Calculated properties

Task: estimate the PET-MAD-S 1.6 (machine-learned potential) result for CuAu-ordered silver indium diselenide (P-4m2, no. 115).
Answer: softest optical mode frequency at q = 0 (negative if unstable) 33.80 cm⁻¹

Q: What does PET-OMAD-S (machine-learned potential) give for WZn3N4 (I-42m, no. 121)?
A: The ΔHf is -0.35 eV/atom.

Task: estimate the GGA-PBEsol result for Si3C (P-4m2) (-0.8% biaxial strain in the (001) plane).
Answer: lattice parameter a 3.381 Å, unit cell dimension c 5.042 Å, ρ_calc 2.773 g/cm^3, average nearest-neighbour interatomic distance 2.042 Å, minimum first-shell coordination distance d_min of Si 1.965 Å and longest center-to-vertex distance in the Si coordination polyhedron 2.273 Å

Task: estimate the GGA-PBEsol result for MoIrNiZn (I-4m2) (on the lattice of TaIrNiZn).
Answer: total magnetic moment per atom 0.00 μB/atom

Task: estimate the HSE result for SnPbBa2Se3S (Pm, no. 6) (+1% [001] uniaxial strain).
Answer: calculated smallest direct gap 1.803 eV

Q: What does r²SCAN give for ZnRu2V (P4/mmm, no. 123) (-1% [110] uniaxial strain)?
A: The softest optical mode frequency at q = 0 (negative if unstable) is 77.54 cm⁻¹.

Task: estimate the GGA-PBEsol result for In4ZnN4S (R3m, no. 160) (-2% (0001) biaxial strain).
Answer: softest optical mode frequency at q = 0 (negative if unstable) 40.16 cm⁻¹

Q: What does PET-OMAD-S (machine-learned potential) give for WRuCN (Pmn21, no. 31)?
A: The ΔHf is 0.04 eV/atom.